Calculated properties

- non-crystalline In–Ga–Zn oxide with [In]:[Ga]:[Zn] = 1:4:1, O atom (bonded to 4 Ga; 3.18 Å from the defect) at an O vacancy holding one H (charge +1; as H on metal; the missing O was bonded to 3 Ga; nearest metals Ga at 1.8 Å, Ga at 2.0 Å, Ga at 2.2 Å, Ga at 3.1 Å and Zn at 3.1 Å): r2SCAN (remark: not checked against measurements; a learned potential made the glass; without the cell's charged background, about 0.2 eV higher per unit of positive charge; with the core hole its sign may differ) initial-state chemical shift of the O 1s binding energy from its mean in the defect-free film 0.09 eV, initial-state O 1s core-level binding energy shift relative to the same atom in the defect-free structure -0.02 eV
- melt-quenched amorphous InGaZnO₄ (quench rate 3 K/ps), O atom (bonded to 3 In and 1 Zn; 2.95 Å from the defect) at interstitial H (charge -1; as a hydroxyl; nearest metals Zn at 2.5 Å, Ga at 2.7 Å, Ga at 2.8 Å, Zn at 2.8 Å and In at 2.9 Å): r2SCAN (remark: not checked against measurements; a learned potential made the glass; metals trap two of the electrons, and in HSE06 such forms are almost never as stable as charge +1; without the cell's charged background, about 0.2 eV higher per unit of positive charge; with the core hole its sign may differ) initial-state chemical shift of the O 1s binding energy from its mean in the defect-free film -0.50 eV, initial-state O 1s core-level binding energy shift relative to the same atom in the defect-free structure -0.11 eV
- non-crystalline In–Ga–Zn oxide with [In]:[Ga]:[Zn] = 2:1:1, O atom (bonded to 3 In and 1 Ga; 3.30 Å from the defect) at interstitial H (charge -1; as a hydroxyl; nearest metals Ga at 2.5 Å, Ga at 2.6 Å, In at 2.7 Å, In at 2.7 Å and In at 2.8 Å): r2SCAN (remark: not checked against measurements; a learned potential made the glass; metals trap two of the electrons, and in HSE06 such forms are almost never as stable as charge +1; includes a lasting rearrangement of the glass; without the cell's charged background, about 0.2 eV higher per unit of positive charge; with the core hole its sign may differ) initial-state chemical shift of the O 1s binding energy from its mean in the defect-free film 0.71 eV, initial-state O 1s core-level binding energy shift relative to the same atom in the defect-free structure 0.11 eV
- non-crystalline In–Ga–Zn oxide with [In]:[Ga]:[Zn] = 4:2:3, O atom (bonded to 1 In, 1 Ga and 2 Zn; 3.09 Å from the defect) at interstitial H (charge -1; as a hydroxyl; nearest metals Ga at 2.3 Å, Zn at 2.5 Å, Zn at 2.5 Å, Zn at 2.5 Å and Ga at 2.6 Å): r2SCAN (remark: not checked against measurements; a learned potential made the glass; it may ionize in a larger cell; metals trap two of the electrons, and in HSE06 such forms are almost never as stable as charge +1; without the cell's charged background, about 0.2 eV higher per unit of positive charge; with the core hole its sign may differ) initial-state chemical shift of the O 1s binding energy from its mean in the defect-free film 0.17 eV, initial-state O 1s core-level binding energy shift relative to the same atom in the defect-free structure 0.29 eV